Simulation summary

* monoclinic HfO2 (No. 14), O-site C, at the O site with 3 Hf neighbors (average distance 2.08 Å), spin moment 1 μB in the +5 charge state and 0 μB in the +4 charge state: HSE06 (remark: it has rearranged away from the named sites; one charge is never the lowest (negative U); one vibration describes it poorly; the host also self-traps holes; from an extrapolated curve; such barriers missed their lab check, and real ones can be far lower) Marcus capture barrier (hole capture at charge +4) 0.17 eV
* 4H-SiC (P63mc), Pd on Si's site, on the hexagonal site of Si, net spin 1 μB at charge +1 and 2 μB at charge 0: HISS (remark: such barriers missed their lab check, and real ones can be far lower) Marcus capture barrier (hole capture at charge 0) 0.47 eV
* diamond cubic Si (No. 227), lattice vacancy neighboring substitutional B, μ_tot(q = +1) = 0 μB, μ_tot(q = 0) = 1 μB: r2SCAN (remark: the carrier changes its orbital on the way; a real capture probably passes through an excited state; such barriers missed their lab check, and real ones can be far lower) Marcus capture barrier (electron capture at charge +1) 0.58 eV, classical capture barrier from the configuration-coordinate curves (hole capture at charge 0) 0.01 eV, Marcus capture barrier (hole capture at charge 0) 0.00 eV
* β-Si3N4 (P63/m), interstitial Rh, net spin 1 μB at charge +2 and 2 μB at charge +1: r2SCAN (remark: from an extrapolated curve; such barriers missed their lab check, and real ones can be far lower) Marcus capture barrier (hole capture at charge +1) 0.17 eV
* diamond-cubic Ge, substitutional Ir, μ_tot(q = +1) = 0 μB, μ_tot(q = 0) = 1 μB: r2SCAN (remark: such barriers missed their lab check, and real ones can be far lower) Marcus capture barrier (electron capture at charge +1) 1.09 eV, classical capture barrier from the configuration-coordinate curves (hole capture at charge 0) 0.21 eV, Marcus capture barrier (hole capture at charge 0) 0.19 eV
* wurtzite GaN (No. 186), Ga monovacancy neighboring N-site F, μ_tot(q = +2) = 1 μB, μ_tot(q = +1) = 2 μB: HISS (remark: the spin is unsure; may be a broken-symmetry spin state; other motions may carry the capture; such barriers missed their lab check, and real ones can be far lower) Marcus capture barrier (electron capture at charge +2) 1.86 eV
* α-Al2O3 (R-3c), interstitial Rh, net spin 2 μB at charge +1 and 1 μB at charge 0: DD-r2SCAN (remark: such barriers missed their lab check, and real ones can be far lower) Marcus capture barrier (electron capture at charge +1) 0.10 eV, Marcus capture barrier (hole capture at charge 0) 2.49 eV
* monoclinic Ga2O3, O monovacancy neighboring an O monovacancy, at O sites with 3 Ga neighbors (average 1.91 Å) and 3 Ga neighbors (average 1.87 Å), spin moment 0 μB in the +2 charge state and 1 μB in the +1 charge state: r2SCAN (remark: one charge is never the lowest (negative U); the host also self-traps holes; from an extrapolated curve; such barriers missed their lab check, and real ones can be far lower) Marcus capture barrier (hole capture at charge +1) 0.35 eV
* zincblende SiGe, Ge monovacancy, ordered-alloy cell, N↑ − N↓ equivalent to 0 μB with defect charge 0 and 1 μB with defect charge -1: HSE06 (remark: the same atoms are lower as another defect; the spin is unsure; such barriers missed their lab check, and real ones can be far lower) Marcus capture barrier (electron capture at charge 0) 0.22 eV, Marcus capture barrier (hole capture at charge -1) 0.16 eV
* alpha-quartz SiO2 (P3221), vacancy of O next to a vacancy of Si, net spin 0 μB at charge 0 and 1 μB at charge -1, in a metastable form at charge -1: HSE06 (remark: a lower electronic state was found; the carrier changes its orbital on the way; one vibration describes it poorly; such barriers missed their lab check, and real ones can be far lower) Marcus capture barrier (electron capture at charge 0) 0.01 eV, classical capture barrier from the configuration-coordinate curves (hole capture at charge -1) 0.17 eV, Marcus capture barrier (hole capture at charge -1) 0.00 eV
* monoclinic ZrO2 (No. 14), Zr-site Si, total spin moment of 0 μB in the 0 charge state and 1 μB in the -1 charge state, with a metastable structure in the 0 charge state: r2SCAN (remark: other motions may carry the capture; the host also self-traps holes; from an extrapolated curve; such barriers missed their lab check, and real ones can be far lower) Marcus capture barrier (hole capture at charge -1) 0.71 eV
* hexagonal La2O3, O monovacancy, O site surrounded by 4 La atoms averaging 2.39 Å away, m_tot(q = -1) = 1 μB, m_tot(q = -2) = 2 μB, q = -1 not in its ground-state configuration: r2SCAN (remark: one charge is never the lowest (negative U); the spin is unsure; a real capture probably passes through an excited state; from an extrapolated curve; such barriers missed their lab check, and real ones can be far lower) Marcus capture barrier (electron capture at charge -1) 0.08 eV